Calculated properties

Compound  System  Method  Remark  Calculated band gap [eV]
SrZrO3 in its perovskite form  epitaxial (001) film, in-plane biaxial strain of +2%, orthorhombic Pnma  HSE06 on r2SCAN+rVV10 geometries  not checked against measurements  5.24